DFT results

When an S atom (bonded to 4 Mo of the surface) of reacted SOCl2 (split into S (on Mo), O (on Mo) and 2 × Cl (on Mo)) on clean (110) surface of molybdenum (adsorbed at an areal density of 0.89/nm²) is calculated with r2SCAN ΔSCF on r2SCAN+rVV10 geometries (remark: not checked against measurements; other products may be lower), the S 2p3/2 core-level shift relative to S bonded to O and 2 Cl in gas-phase SOCl$_{2}$, with the work function of the adsorbate-free surface added is -8.16 eV, the initial-state part of the S 2p3/2 shift (relative to S bonded to O and 2 Cl in gaseous SOCl2, after adding the adsorbate-free surface's work function) is -4.41 eV and the final-state (screening) part of the S 2p3/2 shift (relative to S bonded to O and 2 Cl in gaseous SOCl2, after adding the adsorbate-free surface's work function) is -3.75 eV.

We ran HSE06 ΔSCF on r2SCAN+rVV10 geometries on an S atom (bonded to H and C, and to Hf of the surface) of intact adsorbed BuSH on amorphous HfO$_{2}$ with 6.7 OH groups/nm² (adsorbed at an areal density of 0.84/nm²) (remark: not checked against measurements; one small patch, and a learned potential made the glass) and found that its core-level S 2p3/2 binding-energy shift (relative to S bonded to H and C in gaseous BuSH) is -0.82 eV.

When an S atom (bonded to 2 C) of intact adsorbed thiophene on bare (0001) surface of α-Al$_{2}$O$_{3}$ (adsorbed at an areal density of 0.73/nm²) is calculated with PBEsol ΔSCF on r2SCAN+rVV10 geometries (remark: not checked against measurements), the core-level S 2p3/2 binding-energy shift (relative to S bonded to 2 C in gaseous thiophene) is 0.06 eV.

We ran r2SCAN ΔSCF on r2SCAN+rVV10 geometries on an S atom (bonded to 3 O and C) of intact adsorbed MeSO3H on clean (0001) surface of ruthenium (adsorbed at an areal density of 0.99/nm²) (remark: not checked against measurements; at best metastable, as a reacted form is lower) and found that its core-level S 2p3/2 binding-energy shift (relative to S bonded to 3 O and C in gaseous MeSO3H, after adding the adsorbate-free surface's work function) is -0.55 eV, its initial-state part of the S 2p3/2 shift (relative to S bonded to 3 O and C in gaseous MeSO3H, after adding the adsorbate-free surface's work function) is 2.09 eV and its final-state (screening) part of the S 2p3/2 shift (relative to S bonded to 3 O and C in gaseous MeSO3H, after adding the adsorbate-free surface's work function) is -2.64 eV.

When an S atom (in O2S; bonded to 2 O, and to Si of the surface) of reacted SO2 (inserted into a surface Si-Si bond) on Cl-terminated Si(100)-(2×1) (one Cl per dimer atom) (adsorbed at an areal density of 0.85/nm²) is calculated with HSE06 ΔSCF on r2SCAN+rVV10 geometries (remark: not checked against measurements; other products may be lower; less sure, as electrons probably drifted into a level that the hole pulls down), the S 2p3/2 binding energy shift relative to S bonded to 2 O in gas-phase SO$_{2}$ is -3.86 eV.

We ran r2SCAN ΔSCF on r2SCAN+rVV10 geometries on an S atom (in CH3S; bonded to C, and to 2 Si of the surface) of reacted MeSH (split into CH3S (on Si) and H (on Si)) on clean NiSi(010) (Pnma setting, b the shortest axis) (adsorbed at an areal density of 0.89/nm²) (remark: not checked against measurements; the thin slab distorts; the surface is metastable, as it has a lower form; other products may be lower) and found that its core-level S 2p3/2 binding-energy shift (relative to S bonded to H and C in gaseous MeSH, after adding the adsorbate-free surface's work function) is -1.85 eV, its initial-state part of the S 2p3/2 shift (relative to S bonded to H and C in gaseous MeSH, after adding the adsorbate-free surface's work function) is 1.84 eV and its final-state (screening) part of the S 2p3/2 shift (relative to S bonded to H and C in gaseous MeSH, after adding the adsorbate-free surface's work function) is -3.69 eV.

When an S atom (bonded to O and 2 Cl, and to Rh of the surface) of intact adsorbed SOCl2 on clean (111) surface of rhodium (adsorbed at an areal density of 1.01/nm²) is calculated with r2SCAN ΔSCF on r2SCAN+rVV10 geometries (remark: not checked against measurements; at best metastable, as a reacted form is lower), the S 2p3/2 core-level shift relative to S bonded to O and 2 Cl in gas-phase SOCl$_{2}$, with the work function of the adsorbate-free surface added is -3.92 eV, the initial-state part of the S 2p3/2 shift (relative to S bonded to O and 2 Cl in gaseous SOCl2, after adding the adsorbate-free surface's work function) is 0.14 eV and the final-state (screening) part of the S 2p3/2 shift (relative to S bonded to O and 2 Cl in gaseous SOCl2, after adding the adsorbate-free surface's work function) is -4.06 eV.